Task: estimate the HSE06 result for AgScO (P4/nmm, #129).
Answer: formation energy from the elements -2.06 eV per atom

Q: What does r²SCAN+SOC give for Ti3C2 (R-3c, #167)?
A: The formation energy from the elements is -0.82 eV per atom.